DFT results

Compound, Space group, System, experiment, Theory, Remark, Result
MoTaS₃Se, P3m1, -, -, PBE+D3(BJ), -, average DOS within approximately ±0.2 eV of the Fermi level 0.410 states/eV per atom
Ga₂FeTe₄, P-42m, -, -, DFT (PBEsol), not the ground state, average DOS within approximately ±0.2 eV of the Fermi level 0.476 states/eV per atom; spin polarization around the Fermi energy -58.68 %; largest atomic spin magnetic moment 3.016 μB
SnCuInAg, Pm, at 1.5 GPa, -, DFT (PBEsol), -, average DOS within approximately ±0.2 eV of the Fermi level 0.343 states/eV per atom
CdPt, R-3m, -, -, DFT (PBEsol), -, average DOS within approximately ±0.2 eV of the Fermi level 0.523 states/eV per atom; ⟨vF⟩ 7.101 10⁵ m/s
CoPtGeSi, Pmc2₁, -, -, DFT (PBE), -, average DOS within approximately ±0.2 eV of the Fermi level 0.252 states/eV per atom
fcc lanthanum(III) hydride, -, +0.5% uniaxial strain along [110], -, DFT (PBE), doubtful, average DOS within approximately ±0.2 eV of the Fermi level 0.023 states/eV per atom
FeCl2, R-3m, "+1.5% biaxial strain in the (0001) plane, other dimensions held", "unstrained FeCl2 (CdCl2 type, R-3m): ordered moment 4.5 μB (for Fe, extrapolated to 0 K)", LDA (VWN), -, average DOS within approximately ±0.2 eV of the Fermi level 0.914 states/eV per atom; ⟨vF⟩ 1.236 10⁵ m/s; spin polarization around the Fermi energy -100 %; largest atomic spin magnetic moment 3.500 μB
β-CuPd, -, -, -, DFT (r2SCAN), doubtful, average DOS within approximately ±0.2 eV of the Fermi level 0.572 states/eV per atom
VW2, Fmmm, +1.6% biaxial strain in the (001) plane, -, DFT (r2SCAN), -, average DOS within approximately ±0.2 eV of the Fermi level 0.536 states/eV per atom; ⟨vF⟩ 6.256 10⁵ m/s
iron monoselenide, P4/nmm, +3% uniaxial strain along [110], -, optB88-vdW, doubtful, "average DOS within approximately ±0.2 eV of the Fermi level 0.774 states/eV per atom; ⟨vF⟩ 2.310 10⁵ m/s; uniaxial stress (+ tensile, − compressive) 3.966 GPa"
CuRuLa₂Sb₄, P-4m2, +1% biaxial strain in the (100) plane, -, DFT (PBEsol), -, average DOS within approximately ±0.2 eV of the Fermi level 0.746 states/eV per atom; largest atomic spin magnetic moment 0.000 μB
PtPdTe₂, Pmmm, -1.5% uniaxial strain along [001], -, SCAN, -, average DOS within approximately ±0.2 eV of the Fermi level 0.145 states/eV per atom
Nb₂CN, R-3m, "+1.6% uniaxial strain along [0001], other dimensions held", -, DFT (PBEsol), -, "average DOS within approximately ±0.2 eV of the Fermi level 0.318 states/eV per atom; ⟨vF⟩ 7.133 10⁵ m/s; energy difference ΔE with respect to the unstrained lattice 4.317 meV per atom; uniaxial stress (+ tensile, − compressive) 7.891 GPa"
Co₃YB₂, P6/mmm, -, -, revPBE, -, average DOS within approximately ±0.2 eV of the Fermi level 0.558 states/eV per atom
Ag3Au3Sb2, R3m, at 4 GPa, -, r2SCAN+D4, -, average DOS within approximately ±0.2 eV of the Fermi level 0.362 states/eV per atom
Hg3S2Se, P-3m1, -, -, DFT (PBEsol), -, average DOS within approximately ±0.2 eV of the Fermi level 0.427 states/eV per atom
ThRu3Si2, P6/mmm, +3% biaxial strain in the (11-20) plane, -, LAK, -, average DOS within approximately ±0.2 eV of the Fermi level 0.683 states/eV per atom
Ti₂CN, R-3m, -1.2% uniaxial strain along [1-100], -, DFT (PBE), -, "average DOS within approximately ±0.2 eV of the Fermi level 0.334 states/eV per atom; ⟨vF⟩ 5.925 10⁵ m/s; energy difference ΔE with respect to the unstrained lattice 2.108 meV per atom; uniaxial stress (+ tensile, − compressive) -5.625 GPa"
Al₇Ni, C2/m, -1.5% biaxial strain in the (001) plane, -, DFT (r2SCAN), "doubtful: the k-mesh, or the interpolation on it, may be too coarse", average DOS within approximately ±0.2 eV of the Fermi level 0.374 states/eV per atom
MnNb₂Si₆, C222, +3% biaxial strain in the (001) plane, -, DFT (PBEsol), -, average DOS within approximately ±0.2 eV of the Fermi level 0.239 states/eV per atom; spin polarization around the Fermi energy -42.33 %; largest atomic spin magnetic moment 1.389 μB; energy difference ΔE with respect to the unstrained lattice 25.66 meV per atom; mean in-plane normal stress in the tension-positive convention 9.463 GPa
TiLi₄H₄, I4/m, -, -, DFT (PBEsol), -, average DOS within approximately ±0.2 eV of the Fermi level 0.319 states/eV per atom; spin polarization around the Fermi energy 16.03 %; largest atomic spin magnetic moment 1.384 μB
Pb₃IrLa, I4mm, -, -, DFT (PBE), -, average DOS within approximately ±0.2 eV of the Fermi level 0.397 states/eV per atom; direction-averaged Drude plasma frequency 2.630 eV; ωp (basal plane) 2.598 eV; intraband plasma frequency ωp (E ∥ c) 2.693 eV; (ρλ)_avg over directions 32.71 10⁻¹⁶ Ω m²; ρ0λ within the basal plane 34.12 10⁻¹⁶ Ω m²
Cu₃Pt₂, P-3m1, on the lattice of Pt2Al3, -, AM05, doubtful, average DOS within approximately ±0.2 eV of the Fermi level 0.742 states/eV per atom
WTaS₂Se₂, P3m1, "+1.5% biaxial strain in the (0001) plane, other dimensions held", -, DFT (r2SCAN), "doubtful: the average over energy may be far from the value at the Fermi level itself, and can even change the other way", average DOS within approximately ±0.2 eV of the Fermi level 0.428 states/eV per atom